vdW-DF2 run on 2,2,6,6-tetramethyl-3,5-heptanedione (enol) adsorbed on bare β-Mo2N(001), adsorbed as the whole molecule, 0.69 per square nanometre (remark: the surface is metastable, as it has a lower form) finished: d_min(O_ads-Mo_surf) = 2.12 Å
r²SCAN+rVV10 run on tetragonal P42/nmc HfO2 with Mg substituting 3.12% of the cation sites and charge-compensating vacancies on 1.56% of the O sites, epitaxially strained to the (001) plane of the polar phase at +1% biaxial strain, in its own lowest-energy orientation, single Hf31MgO63 SQS (remark: the tetragonal cell is distorted, and is tetragonal only on average) finished: average Bader charge of Mg = 1.76 e, average Bader charge of Hf = 2.73 e, average Bader charge of O = -1.37 e
r²SCAN+rVV10 run on substrate-free HfO2 film 5 cation layers thick, cut parallel to the (001) plane of the antipolar Pbca crystal, indexed with a = 10.0 Å, b = 5.2 Å, c = 5.0 Å, no adsorbates (remark: not checked against measurements) finished: mean cation Bader charge Q_B in cation layer 1 from the surface, averaged over the upper and lower faces = 2.59 e, mean cation Bader charge Q_B in cation layer 2 from the surface, averaged over the upper and lower faces = 2.64 e, mean cation Bader charge Q_B in cation layer 3 from the surface, averaged over the upper and lower faces = 2.66 e
r²SCAN ΔSCF on r²SCAN+rVV10 geometries run on α-cristobalite SiO2(101) with 4.9 single silanols per nm², O atom (in C3H9AlNO; bonded to C and Al; accepting an H bond from O) of the adsorbed product of the step O-AlMe(OiPr)* + NH3 → O-Al(NH2)(OiPr)* + CH4 (earlier: AlMe2(OiPr) monomer binds at O-H and loses Me as CH4), coverage 0.61 per nm² (remark: not checked against measurements; the product may have lower forms) finished: O 1s binding energy shift relative to O bonded to C and Al in gas-phase AlMe2(OiPr) = 0.11 eV, initial-state part of the O 1s shift (relative to O bonded to C and Al in gaseous AlMe2(OiPr)) = 0.72 eV, final-state (screening) part of the O 1s shift (relative to O bonded to C and Al in gaseous AlMe2(OiPr)) = -0.61 eV
LC-ωPBE-D3(BJ)/SMD//B3LYP-D4 run on OH⁻-mediated Ge–Te bond scission in the GeTe model cluster GeH2(OH)-TeGeH3 in water, 3 additional explicit water molecules, 1 M etchant, direct pathway without adduct formation (remark: this method missed its lab check) finished: ΔG of the reactant complex vs. separated reactants (25 °C) = 10.7 kJ mol⁻¹, activation free energy with respect to the isolated reactants at 25 °C (Ge–O formation with Ge–Te scission) = 52.6 kJ mol⁻¹, Gibbs free energy of the product complex relative to the separated reactants at 25 °C = -22.1 kJ mol⁻¹
HSE run on DB_N (Si–N–Si site) in the vicinity of the SiO2-on-Si3N4 interface, in the amorphous Si3N4, 6.0 Å away from interface 2 (remark: one site in one model; this method missed its lab check) finished: Fermi contact coupling of 14N at the atom carrying the most spin, charge state 0 = 34.7 MHz
rev-vdW-DF2 run on the sublimation 1/2 Nb2Cl10(s) → NbCl5(g), molecular crystal, space group P21/c, 2 formula units per primitive cell (remark: this method missed its lab check on differences between like compounds; probably too high, as the crystal has no thermal expansion or disorder) finished: Δ_subS at 298 K and 1 bar = 185 J/(mol K)
LAK on r²SCAN geometries run on low-density non-crystalline InGaZnO4 (mass density 5.24 g/cm³), O atom (bonded to 2 In and 1 Zn; 2.91 Å from the defect) at interstitial H (charge +1; as a hydroxyl; nearest metals Zn at 2.4 Å, Zn at 2.4 Å, In at 2.7 Å, In at 2.7 Å and In at 2.7 Å) (remark: such values missed their lab check; a learned potential made the glass) finished: ¹⁷O quadrupole coupling C_Q (eQV_zz/h) = 3.79 MHz
r²SCAN+rVV10//rev-vdW-DF2 run on reaction AlH2(Cp)* → AlH(Cp)* + H* on Al/Ni-terminated NiAl(110) (remark: this method puts whole depositions too far uphill) finished: reaction energy at infinite separation of the adsorbed species = -0.13 eV
ωB97M-V//ωB97X-D3(BJ) run on gas-phase dissociation SiH2F(NsBu2) → SiH2(NsBu2) + F (remark: not checked against measurements) finished: 0 K bond dissociation energy = 6.71 eV
HSE run on (110)Ge/GeO2 structure, O atom (bonded to 1 H at 0.98 Å and 1 Ge at 1.73 Å with an angle of 116°; 1.9 Å into the amorphous GeO2 from the interface) in a stack (remark: one small model of the interface) finished: IAO partial charge on O in the ground state = -0.82 e
B2GP-PLYP-D3(BJ)//ωB97X-D3(BJ) run on dissociative electron attachment to gas-phase Ni(O2CH)2 producing Ni(O2CH)⁻ and O2CH (remark: not checked against measurements; a ground state's spin is unsure) finished: thermochemical threshold at 0 K = 3.02 eV
scalar-relativistic PBE0 run on an isolated pair of neutral Ag and Pb atoms, lowest electronic state found, relative to the separate atoms (remark: not checked against measurements) finished: interaction energy at a separation of 0.4 Å = 8489.3 eV, interaction energy at a separation of 0.45 Å = 5935.5 eV, interaction energy at a separation of 0.5 Å = 4292.7 eV, interaction energy at a separation of 0.6 Å = 2409.3 eV, interaction energy at a separation of 0.7 Å = 1396.8 eV, interaction energy at a separation of 0.8 Å = 830.8 eV
optB88-vdW//rev-vdW-DF2 run on HCOOH* → CHOH* + O* on Mo(110) precovered with 7.1 F/nm², surface cell area 1.12 nm² (remark: the same calculation in rev-vdW-DF2 missed its lab check on clean surfaces' barriers; the barrier may be too high, as the path starts above the reactants' lowest state; the layer rearranges into a higher form than its reference, and a lower one may exist) finished: ΔE_a,app (covered − clean), with gas-phase reference states = 0.46 eV
r²SCAN+rVV10 run on initially bare Ir(100), after adsorbing 0.9 H per nm², 1.18 nm² cell finished: broken backbonds per supercell = 0.0
r²SCAN run on polar Pca2₁ orthorhombic ZrO2, (001) layer strained biaxially by -2%, no domain walls, long axis as 1 and polarization direction as 3, fluorite taken as the nonpolar reference (remark: not checked against measurements) finished: C11 = 438 GPa, C22 = 396 GPa, C33 = 409 GPa, C23 = 148 GPa, C13 = 133 GPa, C12 = 191 GPa